Formula & Symmetry & Method & Remark & ω$_{max}$(Γ) [cm⁻¹] \\
\hline
gamma-MoC & P-6m2 & PET-OMat-S (machine-learned potential) & without LO-TO splitting & 584 \\